{"compound": "third intermediate (INT3) in the aqueous cleavage of the Si-O bond of SiF3-OSi(OH)3, a cluster model of SiO2, by the OH⁻ anion", "system": "6 further explicit waters, etchant at 1 mol/L, associative path; at this point: adduct", "method": "ωB97M-V/SMD//B3LYP-D4", "WBI of the Si–O bond to the leaving group": 0.58, "q_IAO(central Si) [e]": 1.93, "charge of the departing O atom in the intrinsic atomic orbital basis [e]": -1.04}
{"compound": "atomic F overlayer on IrSi(011) with Si termination", "system": "cell axes b < a < c, 5.1 F per square nanometre", "method": "rev-vdW-DF2", "remark": "this method missed its lab check on pure metals", "E_ads per F atom vs. gas-phase HF − ½ H2, negative when exothermic [eV]": -1.57}
{"compound": "Ge/Ni(100) (single adatom)", "method": "r2SCAN+rVV10", "remark": "not checked against measurements", "adatom binding energy relative to the free atom (negative = bound) [eV]": -5.383}
{"compound": "amorphous HfAl2O5 network", "system": "one Kr atom, static structure, most stable location in one simulation box, center-to-nearest-atom distance in undisturbed glass: 0.64 Å, shortest contact: Kr···Al 2.62 Å", "method": "r2SCAN+rVV10", "remark": "a learned potential made the glass; bonds of the glass change", "highest harmonic normal-mode frequency of the gas species with the glass network fixed [cm^-1]": 200, "2nd highest harmonic frequency from the guest-only partial Hessian [cm^-1]": 130, "3rd highest harmonic normal-mode frequency of the gas species with the glass network fixed [cm^-1]": 100}
{"compound": "amorphous In-Ga-Zn oxide (In:Ga:Zn = 4:1:1)", "system": "Ga atom (bonded to 4 O; 3.88 Å from the defect) at interstitial H (charge -1; as a hydroxyl; nearest metals Zn at 2.4 Å, In at 2.6 Å, In at 2.7 Å, In at 3.0 Å and In at 3.3 Å)", "method": "r2SCAN meta-GGA", "remark": "such values missed their lab check; a learned potential made the glass; metals trap two of the electrons, and in HSE06 such forms are almost never as stable as charge +1; includes a lasting rearrangement of the glass", "C_Q(⁷¹Ga) [MHz]": 35.9, "EFG asymmetry parameter η": 0.20}
{"compound": "a C dangling bond (backed by three Si) with added F near the interface of SiO2 on 4H-SiC(11-20)", "system": "0.9 Å into the 4H-SiC from interface 2", "method": "HSE06 hybrid DFT", "remark": "one site in one model; the site was built around H, so may be tight; a lower structure may be missing; the passivant doesn't stay bonded at the defect; the defect moves or rebonds away from this site; its rebonding leaves an atom further out short of a bond; its depth differs with its charge; not checked against measurements", "dissociation energy to interstitial F 5.7 Å inside the 4H-SiC, Fermi level at the bottom of the 4H-SiC conduction band [eV]": 2.31}
{"compound": "amorphous Ga-Zn mixed oxide with a molar Ga-to-Zn ratio of 1:5", "system": "O atom (bonded to 4 Zn; 3.87 Å from the defect) at an O vacancy with one H 2.3 Å away (charge -1; as H on metal; the missing O was bonded to 2 Ga and 1 Zn; the metals nearest to the vacant site are Ga at 1.6 Å, Ga at 1.8 Å, Zn at 2.5 Å, Zn at 2.9 Å and Zn at 3.3 Å)", "method": "r2SCAN meta-GGA", "remark": "such values missed their lab check; a learned potential made the glass; metals trap two of the electrons, and in HSE06 such forms are almost never as stable as charge +1", "C_Q(¹⁷O) [MHz]": -1.45, "EFG asymmetry parameter η": 0.79}
{"compound": "Ru(C2H5)Cl(CO)3(ads) on RuAl(110) with Al/Ru termination", "method": "r2SCAN+rVV10//rev-vdW-DF2", "remark": "the same calculation in rev-vdW-DF2 missed its lab check; a ligand is bound by another atom than usual; the slab's lower magnetic state isn't used", "formation energy (reference states: Ru(s), CH4(g), H2O(g), HCl(g), H2(g)) [eV]": 3.01}